{"compound": "step Al(C2H5)3I* + Cu* -> Al(C2H5)2I* + Cu(C2H5)* over Al/Cu-terminated η2-CuAl(001), axes b < c < a", "method": "optB88-vdW//rev-vdW-DF2", "remark": "the same calculation in rev-vdW-DF2 missed its lab check; the path's real top is probably higher; only an estimate, as no saddle converged", "ETS − EIS, with the reactants adsorbed separately as the initial state [eV]": 0.77}
{"compound": "amorphous InGaZnO_x (In/Ga/Zn molar ratio 5/1/6)", "system": "Ga atom (bonded to 4 O; 3.06 Å from the defect) at interstitial H (charge +1; as a hydroxyl; nearest metals In at 2.6 Å, Zn at 2.7 Å, In at 2.8 Å, In at 2.8 Å and Ga at 2.9 Å)", "method": "LAK on r2SCAN geometries", "remark": "such values missed their lab check; a learned potential made the glass", "C_Q (e²qQ/h) of ⁷¹Ga [MHz]": -16.6}
{"compound": "R3m-phase InGaZnO4 doped on the Ga site at Te/(Te + Ga) = 11.1 at.% (1.4×10²¹ Te atoms/cm³)", "system": "gallium and zinc occupying different crystal layers, neutral dopant superlattice, r2SCAN cell parameters of the undoped host, site symmetry m (Cs), SOC excluded", "method": "HSE06 on r2SCAN geometries", "remark": "not checked against measurements; another form is close in energy, and other methods may prefer it", "computed mean position of the lowest impurity band in the majority spin channel within the gap above E_VBM [eV]": 0.62, "computed bottom of the lowest majority-spin dopant-induced band in the gap, with respect to the VBM [eV]": 0.36, "computed upper band edge of the lowest majority-channel dopant band within the bandgap, referenced to the VBM [eV]": 0.68, "occupancy of the lowest majority-spin impurity band in the band gap [%]": 100, "localization on Te of the lowest majority-spin impurity band in the gap [%]": 22, "tellurium-neighbour weight of the lowest majority-spin impurity band in the gap [%]": 55}
{"compound": "TaN (tantalum nitride)", "space_group": "#189", "system": "Mg diffusion via vacancies, Ta-site substitutional–vacancy pair, vacancy also on the Ta site", "method": "DFT (r2SCAN)", "remark": "not checked against measurements; activation energies built on it missed their lab check", "barrier to migration parallel to the (001) plane [eV]": 3.94, "Em (3D), upper bound [eV]": 4.16, "E_saddle,max (solute hops) − E_min (solute–vacancy pair) [eV]": 1.61}
{"compound": "single Ta vacancy in amorphous Ni50Ta50", "system": "sample mean, one value per site", "method": "RPBE on r2SCAN geometries", "remark": "not checked against measurements; a learned potential made the glass; only 2 sites gave a value; sites were chosen for an easy hop of the host's atom", "ΔE‡ for a neighboring Ta atom hopping into the vacancy [eV]": 0.21}
{"compound": "α-AlF3(01-12) at its fivefold site", "system": "reaction Al(OH)* + F* + H2O(g) → Al(OH)2* + HF(g) at a top Al atom (originally bonded to 5 F), 1.92 nm² cell", "method": "rev-vdW-DF2//r2SCAN+rVV10", "remark": "not checked against measurements", "reaction energy of the ligand's uptake [eV]": 0.20}
{"compound": "Ru atom inserted into amorphous As2Se3", "system": "EF = Eg/2 above the VBM", "method": "DFT (r2SCAN)", "remark": "this method missed its lab check; a learned potential made the glass; the guest binds to a flaw of the glass in some cells", "charge state with the lowest formation energy [e]": 0.00}
{"compound": "protonolysis reaction AlF3(g) + PH3(g) → Al(PH2)F2(g) + HF(g)", "method": "transition-state theory with Eckart tunneling on ωB97M-V//ωB97X-D3(BJ)", "remark": "this method missed its lab check on rates", "log₁₀ reaction probability per collision (100 °C, high-pressure limit)": -17.2, "log₁₀ reaction probability per collision (200 °C, high-pressure limit)": -14.3, "log₁₀ reaction probability per collision (300 °C, high-pressure limit)": -12.4, "log₁₀ reaction probability per collision (400 °C, high-pressure limit)": -11.0}
{"compound": "the reaction AlH3(N(CH3)3)* → AlH3* + N(CH3)3* on Al-terminated θ-CuAl2(001) precovered with 3.3 (Cp) per nm²", "system": "1.83 nm² cell", "method": "r2SCAN+rVV10//rev-vdW-DF2", "remark": "the same calculation in rev-vdW-DF2 missed its lab check on clean surfaces' barriers; the barrier may be far too high, as the path may not begin at the reactant's lowest pose; the saddle has no imaginary mode on a rigid slab; the surface itself rearranges; the layer rearranges into a higher form than its reference, and a lower one may exist; the search may have missed a lower arrangement of the layer; any barrier to entering the layer is left out", "transition-state energy referenced to the vapour-phase reactant [eV]": -0.29}
{"compound": "amorphous InGaZnO_x (In/Ga/Zn molar ratio 10/1/1)", "system": "In atom (bonded to 5 O at 2.09 to 2.18 Å), pristine structure from quench run 5", "method": "r2SCAN with semicore states", "remark": "such values missed their lab check, which had only other elements; a learned potential made the glass", "quadrupole coupling constant C_Q of ¹¹⁵In [MHz]": 170}
{"compound": "InAs (indium arsenide)", "space_group": "#216", "system": "relaxed [111] tensile loading at a fixed hydrostatic pressure of 8 GPa, with the pressurized crystal as the stress and strain reference", "method": "DFT (r2SCAN)", "lateral strain normal to both the tensile axis and [1-10] at 15% elongation [%]": -3.8, "lateral strain normal to both the tensile axis and [1-10] at 17.5% elongation [%]": -4.2, "lateral strain normal to both the tensile axis and [1-10] at 20% elongation [%]": -4.6, "lateral strain normal to both the tensile axis and [1-10] at 22.5% elongation [%]": -5.2, "lateral strain normal to both the tensile axis and [1-10] at 25% elongation [%]": -6.2, "lateral strain normal to both the tensile axis and [1-10] at 27.5% elongation [%]": -6.9}
{"compound": "bare AlN(10-10)", "system": "surface Al atom (bonded to 3 N, and to N of the adsorbate; level with the adsorbate-free surface's top heavy atom) beside reacted SiH3(NMe2) (split into C2H8NSi (on Al and N) and H (on Al)), coverage 1.08 per nm²", "method": "PBEsol ΔSCF on r2SCAN+rVV10 geometries", "remark": "its lab check passed, but had no case like this; its calibration, in a metal, may not carry over; other products may be lower", "BE(Al 2p3/2) relative to E_vac of the surface prior to adsorption (single-line experimental calibration) [eV]": 77.70}
{"compound": "CoSi2 (cobalt disilicide)", "space_group": "#225", "system": "fluorite, sheared on the (111) plane in the [1-10] direction, all other stresses relaxed to zero", "method": "DFT (PBEsol)", "remark": "past the first instability in r2SCAN", "true shear stress at a shear strain of 33.7% [GPa]": 17.7, "true shear stress at a shear strain of 35% [GPa]": 17.6, "true shear stress at a shear strain of 35.9% [GPa]": 17.1, "true shear stress at a shear strain of 36.8% [GPa]": 16.3, "true shear stress at a shear strain of 38.5% [GPa]": 15.3}
{"compound": "Si(100)-(2×1), with one NH2 and one H on each dimer, and every NH2 on the same side of the row", "system": "band of the Hf-N stretch of NH bonded to Hf and Si (one mode per cell) at the reacting site after the step N-H* + Hf(NEtMe)4 → N-Hf(NEtMe)3* + HNEtMe, 1.2 nm² cell", "method": "DFT (PBEsol)", "remark": "not checked against measurements; the product may have lower forms", "IR band intensity per simulation cell (electric field along the surface normal) [km/mol]": 2.8}
{"compound": "gas-phase abstraction Si(CH3)3(N(CH3)2) + Cl → Si(CH2)(CH3)2(N(CH3)2) + HCl", "method": "ωB97M-V//ωB97X-D3(BJ)", "Eckart tunnelling factor κ at 100 °C for the highest TS": 1, "Eckart tunnelling factor κ at 200 °C for the highest TS": 1, "Eckart tunnelling factor κ at 300 °C for the highest TS": 1, "Eckart tunnelling factor κ at 400 °C for the highest TS": 1}
{"compound": "amorphous In-Zn oxide (In:Zn = 1:5)", "system": "O atom (bonded to 1 In and 3 Zn; 2.98 Å from the defect) at interstitial H (charge +1; as a hydroxyl; nearest metals Zn at 2.4 Å, Zn at 2.4 Å, Zn at 2.5 Å, Zn at 2.6 Å and Zn at 2.7 Å)", "method": "DFT (r2SCAN)", "remark": "not checked against measurements; a learned potential made the glass; includes a lasting rearrangement of the glass; without the cell's charged background, about 0.2 eV higher per unit of positive charge; with the core hole its sign may differ", "initial-state chemical shift of the O 1s binding energy from its mean in the defect-free film [eV]": 0.44, "initial-state O 1s core-level binding energy shift relative to the same atom in the defect-free structure [eV]": -0.13}
{"compound": "B3 aluminum phosphide", "system": "Li substituting for Al, μi = μi(pure element) for every species", "method": "r2SCAN with HSE06 band edges + a polaron self-interaction correction", "remark": "not checked against measurements", "formation energy with the Fermi level at midgap [eV]": 2.45, "equilibrium charge state for a mid-gap Fermi level [e]": -1}
{"compound": "antipolar orthorhombic (Pbca) HfO2 with Ho on 12.5% of the cation sites and compensating vacancies on 3.12% of the O sites", "system": "stress-free, one quasi-random Hf28Ho4O62 cell", "method": "HSE06 on r2SCAN+rVV10 geometries", "remark": "not checked against measurements", "ΔE vs. Pca2_1 [meV per formula unit]": -1.3}
{"compound": "exchange reaction Ti(CH3)Cl3(g) + SiCl4(g) → TiCl4(g) + SiCl3CH3(g)", "method": "PBE0-D3(BJ)//ωB97X-D3(BJ)", "remark": "not checked against measurements", "ΔH‡(298 K) relative to separated reactants on the singlet surface [kJ/mol]": 132.8}
{"compound": "am-SiO2 with 4.1 F per nm² of surface", "system": "ligand transfer F* + AlCl2(CH3) → Cl* + AlFCl(CH3), which hands Cl to a top Si atom (originally bonded to 3 O and 1 F), periodic surface cell, 1.45 nm² in area", "method": "transition-state theory on ωB97M-V//r2SCAN+rVV10", "remark": "r2SCAN+rVV10 missed its lab check on barriers; a higher saddle may lie on the way; one patch of a glass that a learned potential made; the products lie above the transition state; the surface is metastable, as it has a lower form", "log10 of the rate in s⁻¹ at which a free site reacts over the barrier with the gas at 1 Torr, 150 °C": -2.8, "log10 of the rate in s⁻¹ at which a free site reacts over the barrier with the gas at 1 Torr, 250 °C": -2.2, "log10 of the rate in s⁻¹ at which a free site reacts over the barrier with the gas at 1 Torr, 350 °C": -1.8, "log10 of the rate constant (s⁻¹) from the adsorbed state at 150 °C": -0.3, "log10 of the rate constant (s⁻¹) from the adsorbed state at 250 °C": 2.0, "log10 of the rate constant (s⁻¹) from the adsorbed state at 350 °C": 3.7}
{"compound": "4H-silicon carbide", "space_group": "#186", "system": "H–Ti complex (H(i)–Ti(Si)), Si k-site, spin moment 1 μB at q = 0, 0 μB at q = -1, not the ground-state structure at q = 0 but a metastable one", "method": "HISS", "remark": "one charge is never the lowest (negative U); this method missed its lab check", "acceptor level (0/−) above Ev [eV]": 2.11, "acceptor level (0/−) below Ec [eV]": 1.57}
{"compound": "layered hexagonal (held flat) ZnO with Be on 25% of the cation sites", "system": "clamped to the wurtzite phase's (0001) plane at +3% biaxial strain, one quasi-random Zn36Be12O48 cell", "method": "DFT-LDA", "remark": "not checked against measurements", "energy above the wurtzite film [meV per formula unit]": 172.4}
{"compound": "bixbyite scandium oxide", "system": "interstitial H (H(i)) diffusion, path: the lowest for long-range travel, charge -1", "method": "DFT (PBEsol)", "remark": "a rival form or path lies close; not checked against measurements", "minimum eigenvalue of ΔPij = Pij(saddle) − ⟨Pij(ground state)⟩, averaged over orientations, P being the elastic dipole tensor (positive for expansion) [eV]": -2.0, "middle eigenvalue of ΔP = P_saddle − ⟨P_ground state⟩, with ⟨ ⟩ the average over orientations (positive for lattice expansion) [eV]": -0.1, "max. principal value of the migration dipole tensor, transition state minus orientational average of the ground state (> 0 for expansion) [eV]": 6.8}
{"compound": "CHCHCC(a) → C2H2(a) + C2(a) at the Al-terminated Ni2Al3(10-11) surface", "method": "harmonic transition-state theory on r2SCAN+rVV10//rev-vdW-DF2", "remark": "the same calculation in rev-vdW-DF2 missed its lab check on barriers", "log10(k1/s⁻¹), forward step, T = 200 °C": 0.2, "log10(k1/s⁻¹), forward step, T = 300 °C": 2.5, "log10(k1/s⁻¹), forward step, T = 400 °C": 4.2, "log₁₀(k_−1/s⁻¹), reverse step, per site with θ = 1 for each reacting adsorbate, T = 300 °C": 4.4}